Simulation summary

Q: What does r²SCAN give for Ti2Ta4Nb (space group P-1)?
A: The volume is 17.8 A^3/atom.

Task: estimate the r²SCAN result for Li$_{2}$O$_{6}$PbRh$_{2}$ (space group C2/m).
Answer: volume 11.7 A^3/atom

Task: estimate the r²SCAN result for AgInScZn (space group F$\bar{4}$3m).
Answer: volume 18.5 A^3/atom

Task: estimate the r2SCAN+rVV10 result for KAgSn2Br6 (space group P1).
Answer: volume 31.6 A^3/atom

Q: What does r²SCAN give for Sc2GaSi (space group Amm2)?
A: The volume is 19.0 A^3/atom.

Q: What does r²SCAN give for La$_{2}$N$_{5}$V$_{2}$ (space group P1)?
A: The volume is 13.8 A^3/atom.

Q: What does r²SCAN give for Fe$_{3}$InS$_{2}$Sn (space group R$\bar{3}$m)?
A: The volume is 16.9 A^3/atom.

Q: What does r2SCAN+rVV10 give for As$_{2}$Sn$_{3}$Te$_{6}$ (space group R$\bar{3}$m)?
A: The volume is 29.8 A^3/atom.